With r²SCAN, we obtain for Ba3Ca2Si2N6 in C2/c (at 600 K) a 50% thermal conductivity accumulation frequency at 100 nm grain size of 53 cm⁻¹ and a 90% thermal conductivity accumulation frequency at 100 nm grain size of 308 cm⁻¹.

With r²SCAN+U, we obtain for BiNi2ScO6 in R3, No. 146 (T = 300 K) a 50% thermal conductivity accumulation frequency at 100 nm grain size of 79 cm⁻¹ and a 90% thermal conductivity accumulation frequency at 100 nm grain size of 208 cm⁻¹.

With r²SCAN, we obtain for CuScSeS in C2/m (at 300 K) a 50% thermal conductivity accumulation frequency at 100 nm grain size of 54 cm⁻¹ and a 90% thermal conductivity accumulation frequency at 100 nm grain size of 129 cm⁻¹.

Calculations on Sr6YAl(BO3)6 in R-3, No. 148 (T = 600 K) with r²SCAN yield a 50% thermal conductivity accumulation frequency at 100 nm grain size of 58 cm⁻¹ and a 90% thermal conductivity accumulation frequency at 100 nm grain size of 165 cm⁻¹.

With r²SCAN+rVV10, we obtain for La4N2Te2Se in C2/m, No. 12 (T = 600 K) a 50% thermal conductivity accumulation frequency at 100 nm grain size of 59 cm⁻¹ and a 90% thermal conductivity accumulation frequency at 100 nm grain size of 369 cm⁻¹.

Calculations on K2SiP2 in Ibam, No. 72 (T = 300 K) with r²SCAN+rVV10 yield a 50% thermal conductivity accumulation frequency at 100 nm grain size of 71 cm⁻¹ and a 90% thermal conductivity accumulation frequency at 100 nm grain size of 333 cm⁻¹.

Calculations on Sr2InNbO6 in P21/c (at 300 K) with r²SCAN yield a 50% thermal conductivity accumulation frequency at 100 nm grain size of 76 cm⁻¹ and a 90% thermal conductivity accumulation frequency at 100 nm grain size of 260 cm⁻¹.

Calculations on Ba3Mn2ScO9 in P63/mmc (at 600 K) with r²SCAN+U yield a 50% thermal conductivity accumulation frequency at 100 nm grain size of 60 cm⁻¹ and a 90% thermal conductivity accumulation frequency at 100 nm grain size of 231 cm⁻¹.

Calculations on Rb2Mn3S4 in Ibam, No. 72 (T = 300 K) with r²SCAN+rVV10 yield a 50% thermal conductivity accumulation frequency at 100 nm grain size of 53 cm⁻¹ and a 90% thermal conductivity accumulation frequency at 100 nm grain size of 137 cm⁻¹.

Calculations on spinel AgIn5S8 (T = 600 K) with r²SCAN yield a 50% thermal conductivity accumulation frequency at 100 nm grain size of 36 cm⁻¹ and a 90% thermal conductivity accumulation frequency at 100 nm grain size of 131 cm⁻¹.

With r²SCAN+rVV10, we obtain for Ca6ZrSe8 in Fm-3m (at 300 K) a 50% thermal conductivity accumulation frequency at 100 nm grain size of 79 cm⁻¹ and a 90% thermal conductivity accumulation frequency at 100 nm grain size of 170 cm⁻¹.

Calculations on Ag2MnSnS4 in I-4 (at 300 K) with r²SCAN yield a 50% thermal conductivity accumulation frequency at 100 nm grain size of 29 cm⁻¹ and a 90% thermal conductivity accumulation frequency at 100 nm grain size of 99 cm⁻¹.

With r²SCAN, we obtain for EuTaO4 in P2/c (at 300 K) a 50% thermal conductivity accumulation frequency at 100 nm grain size of 83 cm⁻¹ and a 90% thermal conductivity accumulation frequency at 100 nm grain size of 345 cm⁻¹.

With r²SCAN+rVV10, we obtain for Ba4SnSb4 in P4_2/nmc, No. 137 (T = 300 K) a 50% thermal conductivity accumulation frequency at 100 nm grain size of 34 cm⁻¹ and a 90% thermal conductivity accumulation frequency at 100 nm grain size of 75 cm⁻¹.

With r²SCAN, we obtain for Ag2MnCr2S6 in C2/m, No. 12 (T = 300 K) a 50% thermal conductivity accumulation frequency at 100 nm grain size of 108 cm⁻¹ and a 90% thermal conductivity accumulation frequency at 100 nm grain size of 197 cm⁻¹.

With r²SCAN+U+rVV10, we obtain for MoBr3 in P6_3/mcm, No. 193 (T = 300 K) a 50% thermal conductivity accumulation frequency at 100 nm grain size of 55 cm⁻¹ and a 90% thermal conductivity accumulation frequency at 100 nm grain size of 218 cm⁻¹.